{"compound": "Ge diffusion along the coincidence interface of Rh(111) with O-terminated α-quartz SiO2(0001)", "system": "matched at 13:4 surface cells, rotated by 13.9°, SiO2 strained by -1.5% and -1.5%", "method": "RPBE", "remark": "the same calculation in r2SCAN missed its lab check; an idealized interface; metastable, as the host can rebuild around the defect", "diffusion barrier of the Ge interstitial or interstitialcy along [-101] [eV]": 1.19, "diffusion barrier of the Ge interstitial or interstitialcy along [1-21] [eV]": 1.19}